DFT results

We ran r²SCAN on ZrNiBi in F-43m and found that its root-mean-square displacement of Zr along one axis at 0 K is 0.040 Å, its root-mean-square displacement of Ni along one axis at 0 K is 0.046 Å and its root-mean-square displacement of Bi along one axis at 0 K is 0.031 Å. When beta-NiB₄O₇ is calculated with r2SCAN+U, the root-mean-square displacement of Ni along one axis at 0 K is 0.037 Å, the root-mean-square displacement of B along one axis at 0 K is 0.048 Å and the root-mean-square displacement of O along one axis at 0 K is 0.047 Å. When chalcopyrite CuGaSe₂ is calculated with r²SCAN, the root-mean-square displacement of Cu along one axis at 0 K is 0.053 Å, the root-mean-square displacement of Ga along one axis at 0 K is 0.044 Å and the root-mean-square displacement of Se along one axis at 0 K is 0.041 Å. When Ba(OH)Br·2H₂O in P4/nmm is calculated with r2SCAN+rVV10, the root-mean-square displacement of Ba along one axis at 0 K is 0.041 Å, the root-mean-square displacement of O along one axis at 0 K is 0.072 Å, the root-mean-square displacement of H along one axis at 0 K is 0.139 Å and the root-mean-square displacement of Br along one axis at 0 K is 0.050 Å. When aeschynite-type YCrWO₆ is calculated with r2SCAN+U, the root-mean-square displacement of Y along one axis at 0 K is 0.034 Å, the root-mean-square displacement of Cr along one axis at 0 K is 0.035 Å, the root-mean-square displacement of W along one axis at 0 K is 0.025 Å and the root-mean-square displacement of O along one axis at 0 K is 0.052 Å.